triclinic BaFeN₃ [P1̄], neutral N monovacancy (V_N) (site 1 of 3), pure-element reservoirs, 30-atom supercell | SevenNet-l3i5 (machine-learned potential) | formation energy 0.58 eV
trigonal Mg₆PtAg₂ [P3̄m1], (101̄1) surface plane, 14.7-Å-thick slab | r2SCAN+SOC (remark: doubtful: it includes the strain energy of another functional's geometry) | surface formation energy 0.86 J/m²